Calculated properties

At the optB88-vdW level, the (110) facet of HfTi4C5 (space group I4/mmm, #139) (8.7 Å film) (remark: doubtful: it includes the strain energy of another functional's geometry) shows a surface energy of 1.89 J/m².
At the MACE-MPA-0 (machine-learned potential) level, the (10-10) facet of Zr3Mn3Ge2Si (space group P-62m, #189) (11.3 Å film) shows a surface energy of 1.94 J/m².
At the DFT-r2SCAN level, the (100) facet of Mg2CdZn2Te5 (space group I-4m2, #119) (4.4 Å film) shows a surface energy of 0.27 J/m².
At the DFT-HSE06 level, the (100) facet of AmOCl (space group P4/nmm, #129) (9.9 Å film) (remark: doubtful: it includes the strain energy of another functional's geometry) shows a surface energy of 0.70 J/m².